[GGA-PBEsol] ordered Ba0.6Sr0.2Ca0.2O (space group Cm, #8): effective mass of electrons = 0.59 m₀
[r²SCAN] BeCdZn2S4 (space group Amm2, #38): effective mass of electrons = 0.22 m₀
[WC] ScInAlN3 (space group P3m1, #156): effective mass of electrons = 0.53 m₀
[GGA-PBEsol] Ca3Ga2O6 (space group I4/mmm, #139): effective mass of electrons = 0.37 m₀